DFT results

Si$_2$CO$_6$ [C2], Si-site Sb (Sb$_{\mathrm{Si}}$), x_Sb = 12.5% | GGA-PBEsol | mean dopant–neighbour distance over the 4 closest atoms: 1.996 Å | relative change in mean atomic volume: 5.301 %
SiO$_2$ [P6$_3$22], Si-site Al (Al$_{\mathrm{Si}}$), 1 of 12 replaced | GGA-PBEsol (remark: doubtful: the cell's symmetry or starting geometry may have kept it from a lower structure) | mean dopant–neighbour distance over the 4 closest atoms: 1.736 Å